Calculated properties

1.4×10²¹ cm⁻³ Se-doped GaAlAs₂ (P-4m2 host, As-site dopant fraction 6.25%), ordered alloy, periodically repeated neutral dopants, lattice constants fixed at the undoped r2SCAN values, no SOC by r2SCAN meta-GGA (remark: not checked against measurements; the sampled k-points may miss some valleys) → Fermi level above the conduction band edge 0.535 eV